First-principles data

Q: What does r2SCAN+U give for monoclinic RbMnPO4 (P21)?
A: The net moment is 0.00 μB per atom.